Computed values

rVV10 predicts that GaF (gallium monofluoride) in Imma has a volume of 17.6 Å³ per atom.

TPSSh gives Pb2HgSnSe4 in R-3m a calculated band gap of 0.53 eV.

r2SCAN+D4 predicts that Ca6S2Se3 in C2/m has a volume of 26.6 Å³ per atom.

WC predicts that WP2 in Cmc21 has a density of states within about 0.2 eV of the Fermi level of 0.181 states/eV per atom.

r²SCAN gives ordered KCaI0.5Br2.5 in P1 a calculated band gap of 5.03 eV.

SevenNet-0 (machine-learned potential) predicts that Ga2GeRh2 in P-3m1 has a shear modulus (Hill average) of 15.63 GPa, a Young's modulus (Hill average) of 45.35 GPa, an elastic constant C11 of 170.5 GPa, an elastic constant C12 of 139.9 GPa, an elastic constant C13 of 141.7 GPa and an elastic constant C33 of 188.1 GPa.

r²SCAN gives B3As2Sb in P3m1 a shear modulus (Hill average) of 114.7 GPa, a Young's modulus (Hill average) of 263.6 GPa, an elastic constant C11 of 285.5 GPa, an elastic constant C12 of 48.87 GPa and an elastic constant C13 of 36.75 GPa.

PBEsol gives BiBrCa2 in R-3m (-1% axial strain in the [0001] direction) an energy relative to the unstrained cell of 0.234 meV/atom and a uniaxial stress, positive in tension of -0.234 GPa.